r2SCAN+rVV10 run on 6-cation-layer rutile (P42/mnm) TiO2(100) slab in vacuum, 2×2 cell, with 1 NH3 taken up on each face per 54 Å² cell (remark: not checked against measurements) finished: mean cation–NH3 bond distance for 1-fold coordinated NH3 at the surface = 2.21 Å, mean QTAIM charge of surface NH3 with 1 nearest-neighbour cation = 0.10 e, mean surface M–(μ_2-O) bond distance = 1.85 Å, mean Bader charge of 2-coordinate oxygen at the surface = -1.10 e, mean surface M–(μ_3-O) bond distance = 1.98 Å, mean Bader charge of 3-coordinate oxygen at the surface = -1.20 e